amorphous In-Ga oxide (In:Ga = 2:1), O atom (bonded to 3 In and 1 Ga; 3.33 Å from the defect) at interstitial H (charge -1; as H on metal; nearest metals In at 1.9 Å, In at 2.0 Å, In at 2.3 Å, Ga at 3.2 Å and In at 3.3 Å) by LAK on r²SCAN geometries (remark: such values missed their lab check; a learned potential made the glass; usually not the lowest form at this charge) -> quadrupole coupling C_Q of ¹⁷O -2.44 MHz
amorphous In-Zn mixed oxide with a molar In-to-Zn ratio of 1:1, O atom (bonded to 3 In and 2 Zn; 3.32 Å from the defect) at an O vacancy holding one H (charge -1; as H on metal; the missing O was bonded to 3 In; nearest metals In at 2.1 Å, In at 2.2 Å, In at 2.3 Å, Zn at 3.1 Å and Zn at 3.2 Å) by HSE06 on r²SCAN geometries (remark: such values missed their lab check; a learned potential made the glass; it may ionize in a larger cell; metals trap two of the electrons, and in HSE06 such forms are almost never as stable as charge +1) -> quadrupole coupling C_Q of ¹⁷O 1.28 MHz
amorphous Ga-Zn mixed oxide with a molar Ga-to-Zn ratio of 1:1, O atom (bonded to 2 Ga and 1 Zn; 3.48 Å from the defect) at an O vacancy holding one H (charge +1; as H on metal; the missing O was bonded to 2 Ga and 1 Zn; nearest metals Ga at 1.8 Å, Ga at 2.7 Å, Zn at 3.0 Å, Zn at 3.5 Å and Ga at 3.6 Å) by r2SCAN (remark: such values missed their lab check; a learned potential made the glass) -> quadrupole coupling C_Q of ¹⁷O 5.32 MHz, field-gradient asymmetry η 0.68
amorphous Ga2O3, O atom (bonded to 3 Ga; 2.88 Å from the defect) at interstitial H (charge -1; as a hydroxyl; nearest metals Ga at 2.5 Å, Ga at 2.6 Å, Ga at 2.9 Å, Ga at 3.2 Å and Ga at 3.2 Å) by r2SCAN (remark: such values missed their lab check; a learned potential made the glass; it may ionize in a larger cell; metals trap two of the electrons) -> quadrupole coupling C_Q of ¹⁷O 5.00 MHz, field-gradient asymmetry η 0.23
amorphous phase of In-Ga-Zn-O with 2:1:3 cation stoichiometry, O atom (bonded to 3 In and 1 Zn; 3.88 Å from the defect) at an O vacancy (charge +2; the missing O was bonded to 2 In and 2 Zn; nearest metals Zn at 2.1 Å, In at 2.3 Å, In at 2.3 Å, Zn at 2.4 Å and Zn at 3.5 Å) by r2SCAN (remark: such values missed their lab check; a learned potential made the glass) -> quadrupole coupling C_Q of ¹⁷O -1.76 MHz, field-gradient asymmetry η 0.61
amorphous phase of In-Ga-Zn-O with 1:3:2 cation stoichiometry, O atom (bonded to 1 In, 2 Ga and 1 Zn; to 2 Ga and 1 Zn without the defect; 3.28 Å from the defect) at an O vacancy holding one H (charge -1; as H on metal; the missing O was bonded to 2 Ga and 1 Zn; nearest metals Ga at 1.5 Å, Ga at 1.7 Å, Zn at 2.3 Å, Ga at 3.2 Å and Ga at 3.3 Å) by HSE06 on r²SCAN geometries (remark: such values missed their lab check; a learned potential made the glass; metals trap two of the electrons, and in HSE06 such forms are almost never as stable as charge +1) -> quadrupole coupling C_Q of ¹⁷O -3.32 MHz
amorphous Ga-Zn mixed oxide with a molar Ga-to-Zn ratio of 1:5, O atom (bonded to 3 Zn; to 4 Zn without the defect; 3.25 Å from the defect) at interstitial H (charge +1; as a hydroxyl; nearest metals Zn at 2.4 Å, Ga at 2.5 Å, Zn at 2.6 Å, Zn at 2.6 Å and Zn at 2.8 Å) by r2SCAN (remark: such values missed their lab check; a learned potential made the glass; includes a lasting rearrangement of the glass) -> quadrupole coupling C_Q of ¹⁷O 4.13 MHz, field-gradient asymmetry η 0.26
amorphous Ga-Zn mixed oxide with a molar Ga-to-Zn ratio of 1:2, O atom (bonded to 2 Ga and 1 Zn; 3.41 Å from the defect) at interstitial H (charge +1; as a hydroxyl; nearest metals Zn at 2.4 Å, Ga at 2.4 Å, Zn at 2.5 Å, Zn at 2.7 Å and Ga at 2.9 Å) by LAK on r²SCAN geometries (remark: such values missed their lab check; a learned potential made the glass) -> quadrupole coupling C_Q of ¹⁷O 5.22 MHz
amorphous In-Ga mixed oxide with a molar In-to-Ga ratio of 3:1, O atom (neighbours In at 2.02 Å (which has 4 O), In at 2.12 Å (5 O), In at 2.13 Å (6 O); 3.0 Å from the defect) at an O vacancy holding one H (charge +1; as H on metal; the missing O was bonded to 3 In and 1 Ga; nearest metals In at 2.0 Å, In at 2.4 Å, Ga at 2.5 Å, In at 2.6 Å and In at 2.8 Å) by HSE06 on r²SCAN geometries (remark: such values missed their lab check; a learned potential made the glass; includes a lasting rearrangement of the glass) -> quadrupole coupling C_Q of ¹⁷O 3.29 MHz, field-gradient asymmetry η 0.62
amorphous In-Ga mixed oxide with a molar In-to-Ga ratio of 1:1, O atom (bonded to 1 In and 2 Ga; 2.99 Å from the defect) at interstitial H (charge -1; as H on metal; nearest metals Ga at 1.5 Å, Ga at 2.6 Å, Ga at 2.9 Å, In at 2.9 Å and Ga at 3.0 Å) by LAK on r²SCAN geometries (remark: such values missed their lab check; a learned potential made the glass; usually not the lowest form at this charge; includes a lasting rearrangement of the glass) -> quadrupole coupling C_Q of ¹⁷O 5.01 MHz
amorphous In-Zn mixed oxide with a molar In-to-Zn ratio of 1:5, O atom (bonded to 1 In and 3 Zn at 1.95 to 2.22 Å), defect-free, melt-quenched sample 3 by HSE06 on r²SCAN geometries (remark: such values missed their lab check; a learned potential made the glass) -> quadrupole coupling C_Q of ¹⁷O -2.29 MHz
amorphous phase of In-Ga-Zn-O with 4:2:3 cation stoichiometry, O atom (bonded to 3 In and 1 Zn; to 3 In without the defect; 3.87 Å from the defect) at interstitial H (charge -1; as H on metal; nearest metals Zn at 1.6 Å, In at 2.0 Å, Zn at 2.7 Å, Zn at 2.8 Å and Zn at 3.1 Å) by HSE06 on r²SCAN geometries (remark: such values missed their lab check; a learned potential made the glass; usually not the lowest form at this charge; includes a lasting rearrangement of the glass) -> quadrupole coupling C_Q of ¹⁷O 4.28 MHz
amorphous phase of In-Ga-Zn-O with 2:3:1 cation stoichiometry, O atom (bonded to 2 In and 1 Ga; to 2 In and 2 Ga without the defect; 1.95 Å from the defect) at an O vacancy (charge +2; the missing O was bonded to 1 In and 2 Ga; nearest metals In at 2.0 Å, Ga at 2.3 Å, Ga at 2.5 Å, Ga at 3.5 Å and Ga at 3.7 Å) by HSE06 on r²SCAN geometries (remark: such values missed their lab check; a learned potential made the glass; includes a lasting rearrangement of the glass) -> quadrupole coupling C_Q of ¹⁷O 6.31 MHz
amorphous Ga-Zn oxide (Ga:Zn = 2:1), O atom (bonded to 3 Ga at 1.83 to 1.91 Å), defect-free, quenched sample 7 by r2SCAN (remark: such values missed their lab check; a learned potential made the glass) -> quadrupole coupling C_Q of ¹⁷O 5.75 MHz, field-gradient asymmetry η 0.22
amorphous In-Ga-Zn oxide (In:Ga:Zn = 4:1:1), O atom (bonded to 3 In and 1 Zn at 1.94 to 2.20 Å), defect-free, quenched sample 7 by HSE06 on r²SCAN geometries (remark: such values missed their lab check; a learned potential made the glass) -> quadrupole coupling C_Q of ¹⁷O -2.90 MHz
amorphous In-Zn mixed oxide with a molar In-to-Zn ratio of 2:1, O atom (bonded to 3 In and 1 Zn; 2.85 Å from the defect) at an O vacancy holding one H (charge +1; as H on metal; the missing O was bonded to 3 In; nearest metals In at 2.0 Å, In at 2.3 Å, In at 3.4 Å, In at 3.6 Å and In at 3.8 Å) by HSE06 on r²SCAN geometries (remark: such values missed their lab check; a learned potential made the glass) -> quadrupole coupling C_Q of ¹⁷O 3.69 MHz